Within GGA-PBEsol, Ag2ZnSnS4 in I-42m is found to have a bulk modulus K of 66 GPa.
Within r2SCAN+SOC, hcp Cd is found to have a bulk modulus K of 49 GPa. When it is measured, the bulk modulus is 46 GPa (hcp, isothermal).
Cd3HgSTe3 in Imm2 was studied in MACE-MPA-0 (machine-learned potential), where its bulk modulus K equals 36 GPa.
trigonal GeSi5 in P3m1, trigonal was studied in GFN1-xTB (tight binding), where its bulk modulus K equals 83 GPa.
Within PET-OMat-S (machine-learned potential), HfSiC2 in P63mc is found to have a bulk modulus K of 160 GPa.
FePtNi2 in Cmmm was studied in MACE-MPA-0 (machine-learned potential), where its bulk modulus K equals 208 GPa.
Within MACE-MPA-0 (machine-learned potential), MgZnW2O8 in P2 is found to have a bulk modulus K of 131 GPa.
cubic Rh-Ru-Zn compound RhRuZn2 in Fm-3m, cubic was studied in GGA-PBE, where its bulk modulus K equals 176 GPa.
Within PBEsol+D3(BJ), cubic Al4SbAs3 in P-43m, cubic is found to have a bulk modulus K of 71 GPa.
rhombohedral lithium vanadium niobium oxide Li2VNbO6 in R3, rhombohedral was studied in SevenNet-0 (machine-learned potential), where its bulk modulus K equals 88 GPa.
Within MACE-MPA-0 (machine-learned potential), trigonal Co-Pd-Ni compound Co3PdNi2 in P3m1, trigonal is found to have a bulk modulus K of 197 GPa.
cubic perovskite SnPbO3 was studied in GGA-PBE, where its bulk modulus K equals 149 GPa.
Within PBE+D3, Cu in Fm-3m (remark: doubtful) is found to have a bulk modulus K of 164 GPa. Experimentally, Cu (Fm-3m) has a bulk modulus of 140 GPa (293 K, soft).
Within PET-MAD-S 1.6 (machine-learned potential), orthorhombic AgAsF4 in Cmmm, orthorhombic is found to have a bulk modulus K of 58 GPa.
trigonal cadmium zinc sulfide Cd2ZnS3 in P3m1, trigonal (fixed Cd2ZnSe3 cell) was studied in GGA-PBE, where its bulk modulus K equals 29 GPa.
Within PET-OMat-S (machine-learned potential), hexagonal hafnium tungsten nitride HfWN2 in P-6m2, hexagonal is found to have a bulk modulus K of 307 GPa.
Within PET-MAD-S 1.6+D3(BJ) (machine-learned potential), trigonal indium gallium sulfide InGa3S4 in P3m1, trigonal is found to have a bulk modulus K of 38 GPa.
cubic barium lead oxide Ba3PbO in Pm-3m, cubic (fixed Sr3PbO cell) was studied in SevenNet-l3i5 (machine-learned potential), where its bulk modulus K equals 87 GPa.
NbTaMo2 in Fm-3m was studied in GGA-PBEsol, where its bulk modulus K equals 242 GPa.
Within PET-OMat-S (machine-learned potential), NaLi2CuZrSe4 in P-42m is found to have a bulk modulus K of 25 GPa.
Within PET-OMat-S (machine-learned potential), half-Heusler LuNiSb in F-43m is found to have a bulk modulus K of 101 GPa.
Within PET-OMat-S (machine-learned potential), tetragonal WO3 in P4/nmm, tetragonal (remark: doubtful) is found to have a bulk modulus K of 215 GPa. When WO3 (P21/c) is measured, the bulk modulus is 27 GPa.
monoclinic Fe-Mn-Ni compound Fe2MnNi in P2/m, monoclinic was studied in SevenNet-l3i5 (machine-learned potential), where its bulk modulus K equals 301 GPa.
tetragonal HfO2 was studied in vdW-DF-cx, where its bulk modulus K equals 220 GPa. In the lab, HfO2 (PbCl2 type, Pnma) shows a bulk modulus of 340 GPa.